Relaxed structures from a DFT study of interstitial F in amorphous Ga-Zn oxide (Ga:Zn = 1:1)

They can include metastable forms and reference structures, such as a clean host or a free molecule. Learned potentials proposed many of the starting structures, and made any amorphous part.

A periodic cell (FGa36O90Zn36, charge -1), relaxed in r2SCAN:
163
Lattice="12.6413 0 0 0 12.6413 0 0 0 12.6413" pbc="T T T"
O 11.315 1.457 0.054
O 7.859 11.836 0.11
O 5.577 9.732 0.347
Ga 10.489 3.009 0.367
Zn 2.975 6.284 0.372
O 3.91 2.637 0.514
Zn 8.864 7.786 0.539
O 11.509 4.539 0.674
Ga 4.23 10.959 0.806
O 6.488 4.314 1.033
O 8.926 5.668 0.976
Ga 11.554 9.338 1.072
Zn 12.205 0.291 1.232
Zn 7.256 0.623 1.303
Zn 2.628 1.265 1.343
O 11.039 11.212 1.266
O 2.273 7.737 1.379
F 4.724 6.496 1.454
Zn 7.191 10.612 1.52
O 1.333 12.412 1.455
Ga 5.348 2.998 1.632
O 10.901 7.632 1.552
Zn 6.165 8.032 1.634
O 9.164 2.847 1.653
O 7.972 8.895 1.949
Ga 10.903 5.861 1.952
O 5.582 11.797 1.979
Ga 8.072 4.381 2.054
O 0.358 9.49 2.384
O 6.646 1.976 2.534
O 1.476 2.597 2.485
O 3.366 10.554 2.55
Ga 1.542 10.949 2.495
O 8.4 12.056 2.704
O 0.025 5.776 2.75
Zn 3.539 8.348 2.796
Ga 10.203 11.742 2.881
Zn 0.849 7.551 2.979
O 11.293 0.616 3.093
O 3.589 0.946 3.09
Zn 10.123 2.17 3.147
Ga 0.663 4.118 3.131
O 9.87 4.963 3.245
O 4.473 3.537 3.283
O 5.364 8.352 3.345
Ga 4.546 12.094 3.498
O 7.193 4.896 3.618
Zn 9.009 8.956 3.573
Ga 2.876 2.563 3.795
O 10.457 10.235 3.823
O 11.833 3.197 4.029
O 2.466 7.467 4.219
O 0.955 11.425 4.25
Ga 7.023 1.71 4.271
O 2.082 4.297 4.362
Zn 12.237 9.998 4.379
Zn 7.631 11.454 4.389
Zn 12.576 1.361 4.511
Ga 5.651 4.339 4.481
O 9.663 7.429 4.47
O 8.86 1.757 4.553
Zn 8.438 5.956 4.617
O 6.14 0.085 4.711
Ga 10.751 4.491 4.788
O 7.576 9.637 4.815
Ga 2.935 5.828 4.913
Ga 6.251 8.406 4.938
O 12.615 8.257 5.055
O 1.913 1.525 5.202
O 3.813 11.628 5.253
O 4.699 5.598 5.412
Ga 2.054 12.266 5.441
O 6.362 2.92 5.478
O 11.645 5.8 5.666
Ga 10.963 7.624 5.702
O 9.017 11.791 5.708
O 7.193 6.957 5.768
Ga 9.664 0.837 5.953
O 9.31 4.358 6.025
O 11.477 0.949 6.073
Zn 1.551 8.136 6.214
Zn 5.235 0.002 6.397
O 5.163 8.497 6.414
O 2.118 6.149 6.582
Zn 4.097 10.007 6.57
O 10.763 9.401 6.705
Zn 7.776 3.131 6.856
Ga 9.207 10.449 6.92
Zn 5.456 6.629 7.048
O 2.29 9.71 7.032
Zn 0.279 5.78 7.091
Zn 2.505 1.904 7.201
O 1.428 12.418 7.168
O 9.929 6.936 7.309
Ga 8.174 7.476 7.302
O 8.782 1.559 7.382
O 3.527 3.547 7.376
Ga 10.18 5.117 7.52
O 7.989 9.248 7.674
O 4.302 0.979 7.762
Zn 12.343 1.036 7.751
O 5.297 11.092 7.82
Ga 2.991 5.152 7.934
O 11.828 4.406 7.974
O 0.233 7.58 7.993
O 6.578 3.557 8.329
Ga 11.716 8.994 8.252
Ga 1.661 10.935 8.255
O 1.062 2.156 8.447
O 7.054 6.528 8.399
O 9.341 11.506 8.439
Zn 4.854 2.798 8.622
O 4.245 6.293 8.553
Zn 6.355 9.637 8.681
Ga 9.26 0.634 8.923
O 9.207 4.474 8.936
O 0.096 10.38 8.939
Ga 4.442 12.239 9.028
Ga 0.485 3.694 9.145
O 10.958 1.432 9.246
Ga 7.392 4.93 9.18
O 1.643 5.12 9.2
O 2.837 11.519 9.601
Zn 0.979 6.974 9.734
O 10.654 8.854 9.719
Zn 10.448 3.273 9.842
O 5.303 8.54 10.029
Zn 9.323 10.255 9.972
Ga 4.075 7.165 10.17
O 8.157 1.048 10.285
O 4.127 2.643 10.438
O 7.389 10.162 10.442
O 5.383 0.049 10.481
O 12.229 3.615 10.734
O 2.425 7.8 10.654
Zn 12.207 10.636 10.829
Zn 11.621 0.682 10.945
O 10.52 11.642 10.884
O 7.227 4.719 11.013
Zn 7.166 12.144 10.968
O 12.307 6.566 11.125
O 0.61 12.28 11.227
Zn 7.602 2.61 11.304
O 9.471 6.848 11.256
Ga 10.985 7.911 11.292
Ga 2.319 11.799 11.444
O 4.272 5.825 11.499
Ga 6.354 8.964 11.476
O 9.444 3.491 11.56
Zn 3.318 3.949 11.566
Ga 4.74 1.41 11.704
Ga 8.867 5.279 11.781
Ga 0.078 4.961 11.938
O 12.535 9.14 12.077
Zn 1.795 8.67 12.321
O 1.828 4.82 12.425
Zn 5.986 5.68 12.398
O 9.989 9.227 12.402
O 2.789 10.314 12.407
O 3.617 0.067 12.503
O 6.38 1.746 12.502
O 6.878 7.468 12.459
Zn 9.637 11.217 12.518

A periodic cell (FGa36O90Zn36, charge -1), relaxed in HSE06:
163
Lattice="12.6413 0 0 0 12.6413 0 0 0 12.6413" pbc="T T T"
O 11.333 1.476 0.066
O 7.863 11.826 0.12
O 5.58 9.735 0.347
Ga 10.492 3.018 0.368
Zn 2.98 6.275 0.35
O 3.924 2.631 0.518
Zn 8.877 7.786 0.537
O 11.51 4.545 0.664
Ga 4.23 10.957 0.808
O 6.495 4.301 1.021
O 8.929 5.664 0.974
Ga 11.562 9.339 1.068
Zn 12.196 0.301 1.261
Zn 7.226 0.603 1.309
Zn 2.631 1.26 1.344
O 11.043 11.21 1.286
F 4.727 6.47 1.426
O 2.28 7.731 1.356
O 10.927 7.626 1.537
Zn 7.193 10.601 1.523
O 1.327 12.41 1.454
Ga 5.35 3.003 1.638
Zn 6.18 8.017 1.625
O 9.182 2.866 1.663
Ga 10.91 5.86 1.946
O 7.98 8.883 1.944
Ga 8.071 4.384 2.045
O 5.577 11.79 1.986
O 0.365 9.489 2.381
O 6.642 1.975 2.534
O 1.481 2.606 2.481
O 3.363 10.557 2.543
Ga 1.543 10.953 2.495
O 0.026 5.762 2.749
O 8.399 12.043 2.712
Zn 3.533 8.342 2.791
Zn 0.865 7.534 2.932
Ga 10.199 11.74 2.89
O 11.279 0.617 3.105
O 3.586 0.947 3.094
Ga 0.664 4.112 3.14
Zn 10.109 2.17 3.165
O 9.881 4.981 3.247
O 4.478 3.53 3.286
O 5.357 8.312 3.321
Ga 4.543 12.1 3.499
O 7.192 4.9 3.603
Zn 9.001 8.965 3.586
Ga 2.873 2.563 3.788
O 10.456 10.245 3.839
O 11.832 3.207 4.039
O 2.452 7.452 4.195
O 0.965 11.421 4.247
Ga 7.013 1.714 4.27
O 2.088 4.294 4.355
Zn 12.244 9.988 4.364
Zn 7.63 11.467 4.408
Zn 12.559 1.371 4.534
Ga 5.653 4.346 4.472
O 9.658 7.439 4.484
O 8.846 1.735 4.561
Zn 8.44 5.954 4.616
O 6.132 0.095 4.713
Ga 10.76 4.513 4.785
O 7.532 9.642 4.768
Ga 2.929 5.829 4.906
Ga 6.235 8.397 4.912
O 12.604 8.271 5.092
O 1.911 1.522 5.198
O 3.809 11.63 5.248
O 4.689 5.59 5.401
Ga 2.053 12.266 5.438
O 6.373 2.936 5.467
O 11.637 5.81 5.685
Ga 10.955 7.633 5.714
O 9.003 11.781 5.74
O 7.186 6.965 5.752
Ga 9.652 0.827 5.962
O 9.316 4.362 6.012
O 11.459 0.943 6.084
Zn 1.541 8.136 6.23
O 5.131 8.484 6.365
Zn 5.226 12.63 6.4
O 2.111 6.148 6.569
Zn 4.097 10.003 6.583
O 10.751 9.398 6.736
Zn 7.774 3.123 6.861
Zn 5.445 6.639 7.034
O 2.294 9.707 7.047
Ga 9.214 10.451 6.954
Zn 0.27 5.792 7.112
Zn 2.505 1.911 7.199
O 1.424 12.41 7.161
O 9.91 6.936 7.305
Ga 8.16 7.48 7.285
O 8.78 1.55 7.39
O 3.524 3.553 7.393
Ga 10.174 5.123 7.508
O 7.97 9.25 7.651
O 4.3 0.976 7.763
Zn 12.334 1.029 7.76
O 5.292 11.091 7.826
Ga 2.986 5.162 7.92
O 11.812 4.405 7.976
O 0.233 7.585 8.011
O 6.582 3.557 8.337
Ga 11.72 8.996 8.264
Ga 1.661 10.937 8.254
O 1.05 2.166 8.427
O 7.049 6.521 8.376
O 4.23 6.306 8.54
O 9.338 11.505 8.464
Zn 4.854 2.798 8.625
Zn 6.372 9.659 8.707
Ga 9.26 0.635 8.932
O 9.204 4.479 8.922
O 0.099 10.383 8.937
Ga 4.439 12.243 9.028
Ga 0.477 3.697 9.131
Ga 7.396 4.935 9.172
O 1.623 5.126 9.163
O 10.952 1.431 9.257
O 2.838 11.524 9.595
Zn 0.989 6.972 9.747
O 10.666 8.854 9.732
Zn 10.45 3.286 9.835
O 5.313 8.534 10.035
Zn 9.338 10.255 9.999
Ga 4.085 7.16 10.164
O 8.153 1.048 10.283
O 4.13 2.627 10.443
O 5.377 0.036 10.482
O 7.394 10.16 10.455
O 12.233 3.626 10.722
O 2.442 7.786 10.666
Zn 12.212 10.646 10.827
O 10.525 11.648 10.904
Zn 11.629 0.686 10.961
O 7.245 4.729 11.003
Zn 7.165 12.152 10.982
O 12.32 6.572 11.139
O 0.625 12.284 11.209
Zn 7.609 2.61 11.307
O 9.492 6.846 11.273
Ga 10.998 7.912 11.302
Ga 2.329 11.805 11.438
O 4.283 5.811 11.477
Ga 6.353 8.965 11.481
O 9.45 3.496 11.562
Zn 3.332 3.935 11.575
Ga 4.745 1.402 11.705
Ga 8.873 5.281 11.781
Ga 0.081 4.96 11.933
O 12.541 9.149 12.078
Zn 1.803 8.684 12.314
O 1.83 4.814 12.409
Zn 5.994 5.676 12.383
O 6.884 7.469 12.45
O 10.003 9.23 12.406
O 2.8 10.325 12.397
O 3.619 0.067 12.502
O 6.386 1.729 12.492
Zn 9.647 11.222 12.539
